First-principles data

Crystal  Symmetry  System  Functional  WF [eV]
Zn$_{17}$MnW$_{18}$N$_{36}$(10-10) surface  P-3m1  -  r²SCAN  3.77
La2Pd2Al  C2/c  (11-1) surface  r²SCAN  3.05
L21 Ni$_2$TaGa(331) surface  -  spin polarization neglected  r2SCAN+rVV10  4.85
V2Cu  P21/m  (10-1) surface  r²SCAN  3.81
V$_3$Co$_{20}$B$_6$(111) surface  Fm-3m  -  r²SCAN  4.62
Zr$_2$Pd(101) surface  I4/mcm  -  r2SCAN+rVV10  3.75
TiPtAl(11-24) surface  P6$_3$/mmc  -  r²SCAN  4.16
Na$_2$Au(100) surface  I4/mcm  -  r²SCAN  2.45
1T'-tantalum ditelluride(20-1) surface  -  -  rev-vdW-DF2  4.97
BaPd$_2$PbAs(110) surface  I4/mmm  -  r²SCAN  3.30
U$_2$Ru$_5$In(031) surface  Pbam  -  r²SCAN  3.83
CaCo$_2$Si$_3$(100) surface  Cmcm  spin polarization neglected  r²SCAN  3.09